Within LAK on r2SCAN geometries, an O atom (bonded to 2 In and 2 Zn; 2.63 Å from the defect) at an O vacancy (charge +2; the missing O was bonded to 1 In, 1 Ga and 1 Zn; nearest metals Zn at 2.2 Å, Ga at 2.5 Å, In at 2.7 Å, Ga at 3.2 Å and In at 3.4 Å) in amorphous InGaZnO₄ cooled from the melt at 3 K/ps (remark: such values missed their lab check; a learned potential made the glass) is found to have a quadrupole coupling C_Q of ¹⁷O of 2.56 MHz.

Within r2SCAN, an O atom (bonded to 1 In, 1 Ga and 1 Zn; to 2 In, 1 Ga and 1 Zn without the defect; 2.62 Å from the defect) at an O vacancy holding one H (charge -1; as H on metal; the missing O was bonded to 1 In, 1 Ga and 1 Zn; nearest metals In at 2.2 Å, In at 2.6 Å, Ga at 3.3 Å, Zn at 3.6 Å and Ga at 3.8 Å) in amorphous In-Ga-Zn oxide (In:Ga:Zn = 2:1:1) (remark: such values missed their lab check; a learned potential made the glass; it may ionize in a larger cell; metals trap two of the electrons, and in HSE06 such forms are almost never as stable as charge +1; includes a lasting rearrangement of the glass) is found to have a quadrupole coupling C_Q of ¹⁷O of 6.20 MHz and a field-gradient asymmetry η of 0.42.

An O atom (bonded to 1 Ga and 2 Zn; 3.21 Å from the defect) at an O vacancy (charge 0; the missing O was bonded to 2 In and 2 Zn; nearest metals Zn at 1.7 Å, In at 1.7 Å, In at 2.3 Å, Zn at 3.0 Å and Ga at 3.5 Å) in amorphous In-Ga-Zn-O (In:Ga:Zn = 1:1:2) was studied in r2SCAN (remark: such values missed their lab check; a learned potential made the glass; the structure isn't a minimum in HSE06), where its quadrupole coupling C_Q of ¹⁷O equals 4.89 MHz and its field-gradient asymmetry η equals 0.45.